Calculations on YLuH2O2S2 (Pm) with DFT-r2SCAN yield an average electron effective mass of 1.33 m_0. With DFT-PBEsol, we obtain for MnNiS2 (R-3m) a density of states N(E) averaged over approximately EF ± 0.2 eV of 0.903 states/eV per atom, a mean magnitude of the group velocity on the Fermi surface of 2.100 10⁵ m/s, a spin polarisation near the Fermi level of -8.94 %, a maximum local spin moment of 1.952 μB and an orbital magnetic moment of the most magnetic element of 0.004 μB. With rev-vdW-DF2, we obtain for As4SO7 (P-1) (keeping the P4SO7 lattice) (remark: doubtful) an orientationally averaged effective hole mass (harmonic average) of 1.440 m_0. Calculations on MnFe3In4 (P4/mmm) with MACE-MPA-0 (machine-learned potential) yield a K0 of 91 GPa. With TASK, we obtain for In2B3N5 (I-4m2) a calculated band gap Eg of 1.19 eV. With DFT-PBEsol, we obtain for La4Li4SiGe3 (C2) a softest optical mode frequency at q = 0 (negative if unstable) of 19.05 cm⁻¹. Calculations on Hg2Mg5S4Se3 (R3m) (+3% biaxial strain in the (11-20) plane) with DFT-HSE06 yield a c of 72.94 Å, a mass density of 4.064 g/cm3, an average distance from each atom to its closest neighbor of 2.541 Å, a smallest first-neighbour distance of sulfur of 2.487 Å, a d_max from S to its first coordination shell of 2.602 Å and an out-of-plane strain ε⊥ for the (11-20) orientation of -2.742 %. With PET-OMat-S (machine-learned potential), we obtain for NaRb2Ag3BiSb (R3m) an elastic tensor component C44 of 2.18 GPa, a Poisson's ratio (Voigt–Reuss–Hill average) of 0.356, a polycrystalline longitudinal elastic wave velocity vl of 1.523 km/s, a S-wave velocity of the polycrystalline material of 0.720 km/s and a ΘD (elastic) of 72.82 K. With DFT-HSE06, we obtain for Sr2LaTaO6 (R-3) (keeping the Ca2LaTaO6 lattice) an average distance from each atom to its closest neighbor of 2.102 Å and a ⟨d⟩ from the Sr site to its 6 NNs of 2.605 Å. Calculations on Ga3In3As4Sb2 (P3m1) with DFT-r2SCAN yield a mass density of 5.464 g/cm3, an average distance from each atom to its closest neighbor of 2.570 Å, a unit-cell edge length a of 4.270 Å, a c of 21.11 Å and a ⟨d⟩ from the In site to its 4 NNs of 2.700 Å. Calculations on Sr3PSb (Pmmn) with DFT-HSE06 yield a V/N of 34.4 Å3/atom. With DFT-r2SCAN, we obtain for YbPd2 (Fd-3m) (remark: doubtful: two programs disagree under PBEsol) a formation energy per atom of -0.93 eV/atom.